DFT results

We ran DFT-PBEsol on Al GB diffusion, Σ5 (001) twist boundary in fcc Cu (remark: the same calculation in r2SCAN missed its lab check) and found that its migration energy of the Al–vacancy pair on Cu sites along [310] is 0.34 eV.